First-principles data

BiSb3Se4Te2 in Cm, free-standing 2D crystal, 1-layer slab
functional: r2SCAN+D3(BJ)-ATM
cleavage energy: 0.25 J/m²

KC2N5H4O6 in P1, free-standing 2D crystal, 2 monolayers
functional: SevenNet-l3i5+D3(BJ) (machine-learned potential)
cleavage energy: 0.49 J/m²

HRhS2 in Pmn2_1, free-standing 2D crystal, 3 monolayers
functional: HSE06+D3
cleavage energy: 0.31 J/m²

copper(II) sulfate in P2_1/m, free-standing 2D crystal, 3 monolayers
functional: r2SCAN+D3(BJ)
remark: not the ground state
cleavage energy: 0.29 J/m²

BrHIY in P6_3mc, free-standing 2D crystal, 3 monolayers
functional: HSE06+D3
cleavage energy: 0.18 J/m²

Ga3In3S2Te4 in Cm, free-standing 2D crystal, 3 monolayers
functional: HSE06+D3
cleavage energy: 0.18 J/m²

AgCuS6 in C2/m, free-standing 2D crystal, 2 monolayers
functional: r2SCAN+D4
remark: doubtful: the cells may differ in a second way, such as a distortion that only some of them made, so their differences needn't come from the stated change
cleavage energy: 0.24 J/m²

FIPb in P4/nmm, free-standing 2D crystal, 1-layer slab
functional: r2SCAN+rVV10
cleavage energy: 0.25 J/m²

HgSe2Sn in R3m, free-standing 2D crystal, 3 monolayers
functional: r2SCAN+D3(BJ)
cleavage energy: 0.40 J/m²

ordered SnS1.6Se0.4 in C2/m, free-standing 2D crystal, 2 monolayers
functional: r2SCAN+D3(BJ)
cleavage energy: 0.30 J/m²

H6Na2O6Pt in P-3, free-standing 2D crystal, 1-layer slab
functional: rVV10
cleavage energy: 0.62 J/m²

HgPtCl6 in C2/m, sheet, 3 layers
functional: r2SCAN+D3(BJ)
cleavage energy: 0.26 J/m²